| crystal | space group | system | theory | density of states within about 0.4 eV of the Fermi level [states/eV per atom] |
|---|---|---|---|---|
| TaNb₂N₃ | P6̄m2, no. 187 | neutral niobium-on-tantalum antisite, simulation box of 24 atoms | r2SCAN meta-GGA | 0.086 |